First-principles data

Compound	Space group	Case	Method	Result
tetragonal SnWS₄	P4̄m2, #115	using the TiSnS₄ cell parameters	r2SCAN meta-GGA	mean distance to the nearest neighbour 2.487 Å; mean distance from the W site to its 6 nearest neighbours 2.477 Å
monoclinic Mo₃Ag₄Cu	P2/m, #10	-	DFT (PBEsol)	formation energy 0.5 eV/atom
ReSTe	P-6m2	-	r2SCAN+rVV10	lattice constant a 3.369 Å; lattice constant c 13.04 Å; density 8.958 g/cm³; mean distance to the nearest neighbour 2.551 Å
trigonal Tm₂O₂Se	P3̄m1, #164	-	SCAN+rVV10	density of states within about 0.2 eV of the Fermi level 0.619 states/eV per atom; spin polarisation near the Fermi level -92.84 %; largest spin moment on one atom 1.942 μB
orthorhombic Ti₄C₃O	Cmmm, #65	-	r2SCAN meta-GGA	lattice constant a 6.123 Å; lattice constant b 8.618 Å; lattice constant c 3.038 Å; density 5.045 g/cm³; mean distance to the nearest neighbour 2.133 Å
CrSn2TaO8	Immm	-	HSEsol	net magnetic moment 0.2 μB/atom
hexagonal MgPtGa	P6̄m2, #187	-	WC	density of states within about 0.2 eV of the Fermi level 0.305 states/eV per atom; mean Fermi velocity 7.848 10⁵ m/s
Sc3GaO	Pm-3m	-	MACE-MPA-0 (machine-learned potential)	shear modulus (Hill average) 64.16 GPa; Young's modulus (Hill average) 160.0 GPa; elastic constant C11 183.9 GPa; elastic constant C12 66.05 GPa; elastic constant C44 67.90 GPa; Poisson's ratio (Hill average) 0.247